Calculated properties

- dangling bond of Ge3≡Ge• type near the Ge(001)/Al2O3 interface, 0.6 Å into the Ge from interface 2, the lower (001) face of Ge against Al2O3, total charge -1, reaction: Ge-H + H in a bond of the channel → bare Ge + H2: hybrid DFT (HSE06) (remark: one path at one site in one model; the bonds that change differ from those named; not checked against measurements) energy of the initial state relative to the neutral dangling bond alone, H2 in the gas and an electron at the conduction edge of Ge 0.48 eV, energy of the transition state relative to the neutral dangling bond alone, H2 in the gas and an electron at the conduction edge of Ge 1.13 eV
- Si–Si cleavage through H3PO4-assisted water attack on SiH(SiH3)F-SiH3 (a molecular model of silicon) in aqueous solution, 3 additional explicit water molecules, 1 M etchant, associative pathway, not the lowest path found: PBE0-D3(BJ)/SMD//B3LYP-D4 (remark: this method missed its lab check) free energy of activation ΔG_act (25 °C, max. rise from reactants or any prior minimum) 104.2 kJ/mol
- β-Si3N4(0001) terminated with 6.0 NH2 and 6.0 NH groups per nm², reaction N-H* + Ga(NMe2)3 → N-Ga(NMe2)2* + HNMe2 (first ligand exchange), simulation cell of area 1.50 nm²: r2SCAN+rVV10 (remark: charges from the smooth valence density) Bader atomic charge on the reacting H centre at the saddle point 0.48 e, Bader atomic charge on the reacting Ga centre at the saddle point 1.67 e
- AlH(CH3)2 adsorbed on Al/Ni-terminated NiAl(110) precovered with 1.2 iPr-dad per nm², 1.64 nm² cell, iPr-dad: 1,4-diisopropyl-1,4-diazabutadiene: rev-vdW-DF2 (remark: this method missed its lab check on clean surfaces) adsorption energy E_ads (negative = bound) -1.84 eV